Simulation summary

The etch step (*CH2)SiF(CH3)2 + HF(g) + NH3(g) → *CH3 + NH3(g) + SiF2(CH3)2(g) (HF breaking the last Si-C back bond, with NH3 as the proton's relay) on α-cristobalite SiO<sub>2</sub>(101) at a single-silanol coverage of 4.9 groups/nm² (in-plane cell area of 1.63 nm²) was studied in HSE06-D3(BJ)//r²SCAN+rVV10 with a ωB97M-V cluster correction (remark: r2SCAN+rVV10 missed its lab check on barriers; a higher saddle may lie on the way), where its activation barrier (from the adsorbed state) equals 1.64 eV, its transition-state energy (relative to the separated reactants) equals 0.22 eV, its reverse barrier (from the adsorbed products) equals 2.39 eV and its overall barrier (largest rise from any state to a later one, desorption included) equals 1.64 eV.